{"compound": "gaseous Si(OH)(OEt)3", "system": "name: triethoxy(hydroxy)silane", "method": "binary-encounter-Bethe (BEB) theory on G0W0 levels//ωB97X-D3(BJ)", "remark": "not checked against measurements", "total EI cross section (12 eV) [Å²]": 0.366, "total EI cross section (15 eV) [Å²]": 2.51, "total EI cross section (20 eV) [Å²]": 8.16, "total EI cross section (30 eV) [Å²]": 17.1, "total EI cross section (50 eV) [Å²]": 25.0, "total EI cross section (70 eV) [Å²]": 27.1}
{"compound": "clean GaAs (110)", "system": "reaction Al(CH3)3(g) → Al(CH3)2* + CH3* (dissociative adsorption; Al(CH3)2 goes to the Ga atom and CH3 to the As atom) at two top atoms that face each other across a trough (bare Ga and bare As), surface cell area 1.35 nm²", "method": "transition-state theory on rev-vdW-DF2//r2SCAN+rVV10", "remark": "r2SCAN+rVV10 missed its lab check on barriers", "lg(k/s⁻¹), adsorbed state → TS, at 400 °C": -1.5, "lg(k/s⁻¹), adsorbed state → TS, at 550 °C": 1.2, "lg(k/s⁻¹), adsorbed state → TS, at 700 °C": 3.1}
{"compound": "H-terminated Ge(100)-(2×1) with one H per dimer atom", "system": "reaction Ge-H* + Ta(NMe2)5 → Ge-NMe2* + TaH(NMe2)4 (ligand's swap with surface hydrogen), surface cell area 1.28 nm²", "method": "r2SCAN+rVV10", "formed Ge-N bond length in the final state (FS) [Å]": 1.86}
{"compound": "gaseous Nb(SH)5", "system": "name: pentakis(sulfanyl)niobium", "method": "CCSD(T)//ωB97X-D3(BJ)", "remark": "not checked against measurements", "vertical ionisation energy (VIE) [eV]": 9.05, "IE_ad (rearranged cation structure) [eV]": 8.48, "vertical electron affinity EA_v [eV]": 2.16, "electron affinity E(optimized neutral) − E(optimized anion) [eV]": 2.99, "anion VDE [eV]": 3.32}
{"compound": "alpha-alumina", "system": "niobium substituting for aluminum, charge +1, spin 1/2, about C1 symmetry, nucleus: O with 3 Al at 1.86 to 1.99 Å and 1 Nb at 2.01 Å, 2.01 Å from the atom with the most spin", "method": "DFT-HSE06", "¹⁷O principal hyperfine coupling constant (smallest in magnitude) [MHz]": 6.28, "oxygen-17 hyperfine interaction tensor eigenvalue with the middle absolute value [MHz]": 6.83, "¹⁷O HFC principal value Aii (greatest in magnitude) [MHz]": -15.2, "core contribution to the ¹⁷O Fermi contact term [MHz]": 4.06}
{"compound": "AlN(10-10) slab with a single H adsorbed on every top-layer N and a single OH on every top-layer Al", "system": "band of the bend of OH bonded to Al and Hf (the lower in wavenumber of 2 such; one mode per cell) at the reacting site after the step O-H* + Hf(NMe2)4 → O-Hf(NMe2)3* + HNMe2, 0.9 nm² supercell", "method": "DFT-PBEsol", "remark": "not checked against measurements; the product may have lower forms; less sure, as it couples to atoms that were held", "infrared intensity per cell for polarization perpendicular to the surface [km/mol]": 0.4}
{"compound": "interstitial fluorine just below the Ni/Si-terminated (010) surface of NiSi", "system": "lattice axes b < a < c, F coverage 5.2 nm⁻² (3 atoms per cell), most weakly bound adatom in its most stable site up to 2.15 Å deep, other adatoms remaining on the surface", "method": "BEEF-vdW on rescaled rev-vdW-DF2 geometries", "remark": "the same calculation in rev-vdW-DF2 missed its lab check on pure metals; a host atom moved far off its site; metastable, as a structure with a displaced host atom lies lower", "ΔE vs. F(ads) [eV]": 3.81}
{"compound": "gaseous SiH(NSi2H6)", "system": "name: (disilylamido)hydridosilicon", "method": "binary-encounter-Bethe (BEB) theory on G0W0 levels//ωB97X-D3(BJ)", "remark": "not checked against measurements", "peak position of the electron-impact ionization cross section [eV]": 61}
{"compound": "HfZrO4", "space_group": "Pc", "system": "Ta on Hf's site next to a vacancy of Zr, polar orthorhombic phase, Hf and Zr in alternate (001) planes, charge -3, atom: Ta with 7 O at 1.83 to 2.24 Å, part of the defect", "method": "PBEsol ΔSCF on r2SCAN geometries", "remark": "such values missed their lab check, which had only other elements; the frozen core may make Ta's shifts 10 to 20% too large", "Ta 4f binding energy minus that of tantalum substituting for hafnium in charge state +1 [eV]": -0.83}
{"compound": "clean monoclinic HfO2(-111) slab", "system": "surface Hf atom (bonded to 6 O, and to F of the adsorbate; 1.3 Å below the adsorbate-free surface's top heavy atom; one of 4 alike) beside the adsorbed product of the step WF6 → WF5* + F*, adsorption density 0.76 nm⁻²", "method": "r2SCAN on r2SCAN+rVV10 geometries", "remark": "the product may have lower forms", "atoms-in-molecules (AIM) charge on Hf in the ground state [e]": 2.67, "Bader charge of Hf with the core hole (hole charge included) [e]": 2.82, "spread of the Hf 4f7/2 initial-state shifts across like atoms (highest minus lowest) [eV]": 0.66}
{"compound": "[TiF3(OH)(H2O)2]/[TiF3(OH)(H2O)2]⁻ couple in aqueous solution", "method": "LC-ωPBE-D3(BJ)/SMD//B3LYP-D4 with no outer waters and a literature proton hydration energy", "remark": "the same calculation in ωB97M-V/SMD missed its lab check; the method's mean absolute error on like measurements is 0.44 V", "standard-state reduction potential referenced to SHE [V]": -0.63}
{"compound": "gas-phase dissociative electron attachment e⁻ + Si(CH2SiMe3)Cl3 → SiCl3 + CH2SiMe3⁻", "method": "CCSD(T)//ωB97X-D3(BJ)", "remark": "not checked against measurements", "minimum energy thermochemically required for the reaction at 0 K [eV]": 3.19}